Simulation summary

## tetragonal Ir2RuScB [P4/mmm]
r2SCAN meta-GGA results
states at the Fermi level per eV per atom of its element (Sc 3d): 0.032
states at the Fermi level per eV per atom of its element (Ru 4d): 0.58
states at the Fermi level per eV per atom of its element (Ir 5d): 0.32
states at the Fermi level per eV per atom of its element (B 2p): 0.014

## tetragonal Ga5CrHf [P4/mmm]
r2SCAN meta-GGA results
states at the Fermi level per eV per atom of its element (Hf 5d): 0.43
states at the Fermi level per eV per atom of its element (Cr 3d): 0.59
states at the Fermi level per eV per atom of its element (Ga 4s): 0.034
states at the Fermi level per eV per atom of its element (Ga 4p): 0.18

## tetragonal Cr3GeN [P-421m]
r2SCAN meta-GGA results
states at the Fermi level per eV per atom of its element (Cr 3d): 0.59
states at the Fermi level per eV per atom of its element (Ge 4s): 0.081
states at the Fermi level per eV per atom of its element (Ge 4p): 0.30
states at the Fermi level per eV per atom of its element (N 2p): 0.060

## tetragonal Al4ZnSr2Si3 [P-4m2]
r2SCAN meta-GGA results
states at the Fermi level per eV per atom of its element (Sr 4d): 0.22
states at the Fermi level per eV per atom of its element (Zn 3d): 0.008
states at the Fermi level per eV per atom of its element (Al 3p): 0.20
states at the Fermi level per eV per atom of its element (Si 3p): 0.095

## monoclinic Ga2Ni4Ca3 [C2/m]
r2SCAN meta-GGA results
states at the Fermi level per eV per atom of its element (Ca 3d): 0.25
states at the Fermi level per eV per atom of its element (Ni 3d): 0.50
states at the Fermi level per eV per atom of its element (Ga 4s): 0.052
states at the Fermi level per eV per atom of its element (Ga 4p): 0.66

## orthorhombic Al3Ir2Y3 [Pnma]
r2SCAN meta-GGA results
states at the Fermi level per eV per atom of its element (Y 4d): 0.93
states at the Fermi level per eV per atom of its element (Ir 5d): 0.45
states at the Fermi level per eV per atom of its element (Al 3p): 0.57

## orthorhombic Ga2Rh2Ba [Fddd]
r2SCAN meta-GGA results
states at the Fermi level per eV per atom of its element (Ba 5d): 0.039
states at the Fermi level per eV per atom of its element (Rh 4d): 0.042
states at the Fermi level per eV per atom of its element (Ga 4s): 0.006
states at the Fermi level per eV per atom of its element (Ga 4p): 0.073

## Y2PS [R-3m]
r2SCAN meta-GGA results
states at the Fermi level per eV per atom of its element (Y 4d): 0.51
states at the Fermi level per eV per atom of its element (P 3p): 0.071
states at the Fermi level per eV per atom of its element (S 3p): 0.072

## Ti3NiPt2 [Cmmm]
r2SCAN meta-GGA results
states at the Fermi level per eV per atom of its element (Ti 3d): 0.87
states at the Fermi level per eV per atom of its element (Ni 3d): 0.55
states at the Fermi level per eV per atom of its element (Pt 5d): 0.22

## Cr2FeB2 [P4/mbm]
r2SCAN meta-GGA results
states at the Fermi level per eV per atom of its element (Cr 3d): 0.99
states at the Fermi level per eV per atom of its element (Fe 3d): 0.42
states at the Fermi level per eV per atom of its element (B 2p): 0.052

## Sc2PtSe [Cmcm]
r2SCAN meta-GGA results
states at the Fermi level per eV per atom of its element (Sc 3d): 0.94
states at the Fermi level per eV per atom of its element (Pt 5d): 0.16
states at the Fermi level per eV per atom of its element (Se 4p): 0.080

## triclinic OsCl4F2 [P-1]
r2SCAN+rVV10 results
states at the Fermi level per eV per atom of its element (Os 5d): 0.84
states at the Fermi level per eV per atom of its element (Cl 3p): 0.34
states at the Fermi level per eV per atom of its element (F 2p): 0.13

## trigonal NbGa2Ba3O9 [P-3m1]
r2SCAN meta-GGA results
states at the Fermi level per eV per atom of its element (Ba 5d): 0.022
states at the Fermi level per eV per atom of its element (Ga 4s): 0.001
states at the Fermi level per eV per atom of its element (Ga 4p): 0.006
states at the Fermi level per eV per atom of its element (Nb 4d): 0.005
states at the Fermi level per eV per atom of its element (O 2p): 0.34

## cubic BiAu4Ca [F-43m]
r2SCAN meta-GGA results
states at the Fermi level per eV per atom of its element (Ca 3d): 0.20
states at the Fermi level per eV per atom of its element (Au 5d): 0.074
states at the Fermi level per eV per atom of its element (Bi 6s): 0.059
states at the Fermi level per eV per atom of its element (Bi 6p): 0.69

## monoclinic ZnNiSr [C2/m]
r2SCAN meta-GGA results
states at the Fermi level per eV per atom of its element (Sr 4d): 0.59
states at the Fermi level per eV per atom of its element (Ni 3d): 0.58
states at the Fermi level per eV per atom of its element (Zn 3d): 0.011

## orthorhombic FeMn2 [Cmcm]
r2SCAN meta-GGA results
states at the Fermi level per eV per atom of its element (Mn 3d): 0.52
states at the Fermi level per eV per atom of its element (Fe 3d): 0.47

## Ag6CrSiO8 [I41/amd]
r2SCAN meta-GGA results
states at the Fermi level per eV per atom of its element (Ag 4d): 0.038
states at the Fermi level per eV per atom of its element (Cr 3d): 0.014
states at the Fermi level per eV per atom of its element (Si 3p): 0.00
states at the Fermi level per eV per atom of its element (O 2p): 0.029

## hexagonal IrBa [P63/mmc]
r2SCAN meta-GGA results
states at the Fermi level per eV per atom of its element (Ba 5d): 0.28
states at the Fermi level per eV per atom of its element (Ir 5d): 0.38

## cubic Co4Ca3As4 [I-43m]
r2SCAN meta-GGA results
states at the Fermi level per eV per atom of its element (Ca 3d): 0.12
states at the Fermi level per eV per atom of its element (Co 3d): 0.55
states at the Fermi level per eV per atom of its element (As 4s): 0.023
states at the Fermi level per eV per atom of its element (As 4p): 0.23

## cubic Ni6Mo6C [Fd-3m]
r2SCAN meta-GGA results
states at the Fermi level per eV per atom of its element (Mo 4d): 0.93
states at the Fermi level per eV per atom of its element (Ni 3d): 1.00
states at the Fermi level per eV per atom of its element (C 2p): 0.095

## monoclinic ordered Mn2Se2.5S0.5 [C2/m]
r2SCAN meta-GGA results
states at the Fermi level per eV per atom of its element (Mn 3d): 0.15
states at the Fermi level per eV per atom of its element (Se 4p): 0.35
states at the Fermi level per eV per atom of its element (S 3p): 0.34

## orthorhombic Bi4PtRh2 [Fdd2]
r2SCAN meta-GGA results
states at the Fermi level per eV per atom of its element (Rh 4d): 0.92
states at the Fermi level per eV per atom of its element (Pt 5d): 0.45
states at the Fermi level per eV per atom of its element (Bi 6s): 0.078
states at the Fermi level per eV per atom of its element (Bi 6p): 0.46

## Ca2Ir2ZnSn3 [Cm]
r2SCAN meta-GGA results
states at the Fermi level per eV per atom of its element (Ca 3d): 0.29
states at the Fermi level per eV per atom of its element (Ir 5d): 0.44
states at the Fermi level per eV per atom of its element (Zn 3d): 0.013
states at the Fermi level per eV per atom of its element (Sn 5s): 0.038
states at the Fermi level per eV per atom of its element (Sn 5p): 0.38

## monoclinic IrYSi [P21/c]
r2SCAN meta-GGA results
states at the Fermi level per eV per atom of its element (Y 4d): 0.36
states at the Fermi level per eV per atom of its element (Ir 5d): 0.18
states at the Fermi level per eV per atom of its element (Si 3p): 0.15